## BaSrOSe (space group #29)
r2SCAN+rVV10 results
EFG V_zz (Ba): -9.74 ×10²¹ V/m²
η of the EFG at Ba: 0.51
size of the Ba NMR quadrupolar coupling C_Q: 55.6 MHz
position of the highest-frequency peak in the barium NQR spectrum: 29.0 MHz
EFG V_zz (Sr): 10.3 ×10²¹ V/m²
η of the EFG at Sr: 0.12

## YCuSn₂ (space group #129)
DFT (r2SCAN) results
EFG V_zz (Y): 0.08 ×10²¹ V/m²
η of the EFG at Y: 0.00
EFG V_zz (Cu): -0.48 ×10²¹ V/m²
η of the EFG at Cu: 0.00
size of the Cu NMR quadrupolar coupling C_Q: 2.55 MHz
position of the highest-frequency peak in the copper NQR spectrum: 1.28 MHz

## Ca₂Mg₃Cu₄ (space group #12)
DFT (r2SCAN) results
EFG V_zz (Ca): -1.75 ×10²¹ V/m²
η of the EFG at Ca: 0.16
size of the Ca NMR quadrupolar coupling C_Q: 1.72 MHz
position of the highest-frequency peak in the calcium NQR spectrum: 0.368 MHz

## MgHf₂Nb₃N₆ (space group #12)
DFT (r2SCAN) results
EFG V_zz (Mg): -0.38 ×10²¹ V/m²
η of the EFG at Mg: 0.88
size of the Mg NMR quadrupolar coupling C_Q: 1.81 MHz
position of the highest-frequency peak in the magnesium NQR spectrum: 0.487 MHz
EFG V_zz (Hf): -2.84 ×10²¹ V/m²
η of the EFG at Hf: 0.88